Ra2MnCl6 (space group P21/c, monoclinic) by r2SCAN+U+rVV10 shifted to the HSE06 gap → static index of refraction (electronic only) 1.76, ion-clamped dielectric constant 3.11, 589 nm refractive index 1.79, long-wavelength birefringence 0.019, Δn at 589 nm 0.020, Abbe number (ν_d) 46
C22H24CuN6O10 (space group P-1, triclinic) by r2SCAN+rVV10 shifted to the HSE06 gap → static index of refraction (electronic only) 1.66, ion-clamped dielectric constant 2.76, 589 nm refractive index 1.69, long-wavelength birefringence 0.267, Δn at 589 nm 0.287, Abbe number (ν_d) 38
InTeSe (space group P21/c, monoclinic) by r2SCAN+rVV10 shifted to the HSE06 gap → static index of refraction (electronic only) 3.58, ion-clamped dielectric constant 12.8, 589 nm refractive index 4.66, long-wavelength birefringence 1.155, Δn at 589 nm 2.166, energy at which direct absorption first reaches 1 per micrometre 1.53 eV
GaHTe (space group Cm, monoclinic) by r2SCAN+rVV10 shifted to the HSE06 gap → static index of refraction (electronic only) 2.61, ion-clamped dielectric constant 6.79, 589 nm refractive index 2.90, long-wavelength birefringence 0.255, Δn at 589 nm 0.294, energy at which direct absorption first reaches 1 per micrometre 2.78 eV
Ba2PbCeO6 (space group R-3) by r2SCAN shifted to the HSE06 gap → static index of refraction (electronic only) 2.12, ion-clamped dielectric constant 4.48, 589 nm refractive index 2.19, long-wavelength birefringence 0.029, Δn at 589 nm 0.031, Abbe number (ν_d) 21
Ca3FeCl8 (space group C222) by r2SCAN+U+rVV10 shifted to the HSE06 gap → static index of refraction (electronic only) 1.69, ion-clamped dielectric constant 2.85, 589 nm refractive index 1.71, long-wavelength birefringence 0.020, Δn at 589 nm 0.022, Abbe number (ν_d) 40
C4H16Mn2N2O14P2 (space group P21/c, monoclinic) by r2SCAN+U+rVV10 shifted to the HSE06 gap → static index of refraction (electronic only) 1.60, ion-clamped dielectric constant 2.55, 589 nm refractive index 1.61, long-wavelength birefringence 0.067, Δn at 589 nm 0.071, Abbe number (ν_d) 58
Dion–Jacobson layered perovskite CsBa2Ta3O10 by r2SCAN shifted to the HSE06 gap → static index of refraction (electronic only) 1.99, ion-clamped dielectric constant 3.97, 589 nm refractive index 2.03, long-wavelength birefringence 0.044, Δn at 589 nm 0.041, Abbe number (ν_d) 34
Ca4Bi2S (space group I4/mmm) by r2SCAN+rVV10 shifted to the HSE06 gap → static index of refraction (electronic only) 3.17, ion-clamped dielectric constant 10.0, 589 nm refractive index 3.79, long-wavelength birefringence 0.202, Δn at 589 nm 0.096, energy at which direct absorption first reaches 1 per micrometre 1.35 eV
GdPSe2S2 (space group P-1, triclinic) by r2SCAN+rVV10 shifted to the HSE06 gap → static index of refraction (electronic only) 2.47, ion-clamped dielectric constant 6.13, 589 nm refractive index 2.64, long-wavelength birefringence 0.148, Δn at 589 nm 0.181, energy at which direct absorption first reaches 1 per micrometre 2.66 eV
Bi3In4S10 (space group P-1) by r2SCAN shifted to the HSE06 gap → static index of refraction (electronic only) 3.08, ion-clamped dielectric constant 9.49, 589 nm refractive index 3.69, long-wavelength birefringence 0.062, Δn at 589 nm 0.267, energy at which direct absorption first reaches 1 per micrometre 1.98 eV
Na2AgBiBr6 (space group R3, rhombohedral) by r2SCAN+rVV10 shifted to the HSE06 gap → static index of refraction (electronic only) 2.08, ion-clamped dielectric constant 4.33, 589 nm refractive index 2.19, long-wavelength birefringence 0.017, Δn at 589 nm 0.024, Abbe number (ν_d) 13
Bi2ZnCrO6 (space group Cm, monoclinic) by r2SCAN+U shifted to the HSE06 gap → static index of refraction (electronic only) 2.37, ion-clamped dielectric constant 5.60, 589 nm refractive index 2.50, long-wavelength birefringence 0.114, Δn at 589 nm 0.156, energy at which direct absorption first reaches 1 per micrometre 2.39 eV
Bi2GeSe4 (space group R-3m, rhombohedral) by r2SCAN+rVV10 shifted to the HSE06 gap → static index of refraction (electronic only) 4.44, ion-clamped dielectric constant 19.7, 589 nm refractive index 6.22, long-wavelength birefringence 0.196, Δn at 589 nm 1.111, energy at which direct absorption first reaches 1 per micrometre 1.29 eV
chromium(III) tantalate (space group Cmmm, orthorhombic) by r2SCAN+U shifted to the HSE06 gap → static index of refraction (electronic only) 2.22, ion-clamped dielectric constant 4.93, 589 nm refractive index 2.29, long-wavelength birefringence 0.221, Δn at 589 nm 0.251, energy at which direct absorption first reaches 1 per micrometre 3.87 eV
Tl2ReO2F4 (space group C2/m, monoclinic) by r2SCAN+rVV10 shifted to the HSE06 gap → static index of refraction (electronic only) 2.01, ion-clamped dielectric constant 4.02, 589 nm refractive index 2.06, long-wavelength birefringence 0.419, Δn at 589 nm 0.473, Abbe number (ν_d) 24
K2NaIrO4 (space group I-4) by r2SCAN shifted to the HSE06 gap → static index of refraction (electronic only) 2.05, ion-clamped dielectric constant 4.21, 589 nm refractive index 1.89, long-wavelength birefringence 0.544, Δn at 589 nm 0.560, energy at which direct absorption first reaches 1 per micrometre 1.41 eV
CuSc2NpO8 (space group C2/m, monoclinic) by r2SCAN shifted to the HSE06 gap (remark: Its Cu is formally divalent, but has no moment here. Opposed spins weren't tried, and may lie lower and have a far wider gap, so this state and its values may be false) → static index of refraction (electronic only) 2.36, ion-clamped dielectric constant 5.55, 589 nm refractive index 2.56, long-wavelength birefringence 0.400, Δn at 589 nm 0.513, energy at which direct absorption first reaches 1 per micrometre 2.65 eV
Li5BiSi2O8 (space group C2, monoclinic) by r2SCAN shifted to the HSE06 gap → static index of refraction (electronic only) 1.80, ion-clamped dielectric constant 3.24, 589 nm refractive index 1.85, long-wavelength birefringence 0.043, Δn at 589 nm 0.050, Abbe number (ν_d) 22
Na2Pb2Ge2O7 (space group P-3) by r2SCAN shifted to the HSE06 gap → static index of refraction (electronic only) 1.94, ion-clamped dielectric constant 3.78, 589 nm refractive index 2.01, long-wavelength birefringence 0.064, Δn at 589 nm 0.081, Abbe number (ν_d) 21
Sr2RhTeO6 (space group C2/m, monoclinic) by r2SCAN shifted to the HSE06 gap → static index of refraction (electronic only) 2.09, ion-clamped dielectric constant 4.37, 589 nm refractive index 2.18, long-wavelength birefringence 0.130, Δn at 589 nm 0.191, energy at which direct absorption first reaches 1 per micrometre 2.78 eV
RePCl9 (space group P-1) by r2SCAN+rVV10 shifted to the HSE06 gap → static index of refraction (electronic only) 1.93, ion-clamped dielectric constant 3.73, 589 nm refractive index 1.99, long-wavelength birefringence 0.047, Δn at 589 nm 0.060, Abbe number (ν_d) 16
Fe2GeO5 (space group Cmcm, orthorhombic) by r2SCAN+U shifted to the HSE06 gap → static index of refraction (electronic only) 2.08, ion-clamped dielectric constant 4.34, 589 nm refractive index 2.16, long-wavelength birefringence 0.040, Δn at 589 nm 0.054, Abbe number (ν_d) 18
DyHoO2Te (space group P21/m, monoclinic) by r2SCAN shifted to the HSE06 gap → static index of refraction (electronic only) 2.37, ion-clamped dielectric constant 5.61, 589 nm refractive index 2.50, long-wavelength birefringence 0.135, Δn at 589 nm 0.181, Abbe number (ν_d) 14